[r2SCAN] cubic tantalum (space group Im3̄m), equitriaxial tensile stress state (remark: not checked against measurements; in r2SCAN an instability sets in before the peak): ideal hydrostatic tensile strength (first maximum of the true stress) = 38.4 GPa, nominal mean linear strain at the stress peak = 18 %, ideal-strength-to-triaxial-modulus ratio σid/(3B) = 0.063
[RPBE] hexagonal aluminum nitride (space group P6₃mc), WZ, hydrostatic tensile loading (remark: not checked against measurements; the crystal gives way abruptly): ideal hydrostatic tensile strength (first maximum of the true stress) = 32.0 GPa, nominal mean linear strain at the stress peak = 13 %